WC predicts that MoO3-II (space group P21/m) (remark: doubtful: it includes the strain energy of another functional's geometry) has an energy relative to the Cmcm phase of -14.94 meV per atom.

SevenNet-l3i5 (machine-learned potential) gives MgTi₂O₅ (magnesium dititanate) (space group Cmc2₁) an energy relative to the Cmcm phase of 21.96 meV per atom.